Calculated properties

transition-state theory on optB88-vdW//r²SCAN+rVV10 predicts that the reaction Mo(cht)(CO)3 → Mo(cht)(CO)2* + CO* (Mo(cht)(CO)3 = tricarbonyl(cycloheptatriene)molybdenum) at a full inhibitor layer of acetic acid (bound by AcOH → C2H3O2* + ½ H2; 7.4 per nm²), less one molecule per cell, on pristine W(110) (surface cell area 1.48 nm², p = 10 Pa) (remark: not checked against measurements; a lower path may exist; an unconfirmed saddle; with estimated vibrations) has an Arrhenius activation energy E_a with the adsorbed state as initial state, T = 250 °C of 1.79 eV, a lg(k/s⁻¹) for the reaction starting from the adsorbed state, 250 °C of -7.5, a log10 of the rate constant of the reverse reaction in s⁻¹ at 250 °C of -5.4 and a log10 of the fraction of impinging molecules that react at 250 °C of -20.3. RPBE gives W on Ru's site in B2 RuAl in Pm-3m (remark: not checked against measurements) an isotropic elastic dipole (positive for lattice expansion) of 5.3 eV. DD-RSH-CAM predicts that Sn_Te in CdTe (remark: spin-orbit coupling matters here, and is left out; a charge may not be stable) has a transition level ε(4+/2+) measured from the VBM of 0.23 eV, a transition level ε(4+/2+) measured down from the CBM of 1.73 eV, a transition level ε(-/2-) measured from the VBM of 1.72 eV and a transition level ε(-/2-) measured down from the CBM of 0.25 eV. PW6B95-D3(BJ)//ωB97X-D3(BJ) predicts that the gas-phase ligand exchange TiCl4 + SiH2I2 → TiCl3I + SiH2ClI (remark: not checked against measurements) has an activation enthalpy at 298 K relative to the separated reactants on the singlet surface of 87.0 kJ/mol. r2SCAN meta-GGA predicts that a single H substituting for one O in amorphous In–Zn oxide of composition In:Zn = 1:1 (charge +1, H coordinated by Zn at 1.77 Å and In at 2.00 Å, nearest-neighbour O of H at 2.85 Å) (remark: a learned potential made the glass; this method's wavenumbers just missed their lab check) has a frequency of the highest harmonic H mode of 1117 cm^-1 and a Bader net charge on hydrogen of -0.46 e. rev-vdW-DF2 gives Si(CH3)2(OC(CF3)(CHC(CF3)(O))) adsorbed on Ru(0001) (remark: this method missed its lab check) a ΔE_form against gas-phase CH4, SiH4, H2O, HF and H2 of 6.51 eV. PBE0-D3(BJ)/SMD//B3LYP-D4 predicts that the aqueous cleavage of the Si-O bond of Si(CH3)2(OH)-OSi(OH)3 (a cluster model of a low-k organosilicate) by F⁻ (3 further explicit waters, etchant at 1 mol/L, direct path with no adduct) (remark: this method missed its lab check; the change with temperature is unreliable; a lower path may exist) has a log10(k_Eyring/s⁻¹) per bond at 80 °C with 1 mol/L etchant of -5.3. PBE0-D3(BJ)/SMD//B3LYP-D4 gives OH⁻ attack on the germanium model cluster Ge(GeH3)2(OH)-H in water with cleavage of the Ge–H bond (3 additional explicit water molecules, 1 M etchant, associative mechanism) (remark: this method missed its lab check; no saddle was found, so a constrained structure stands in for it) a G_rel(TS2) at 25 °C (Ge–H bond rupture, isolated reactants = 0) of 100.0 kJ/mol.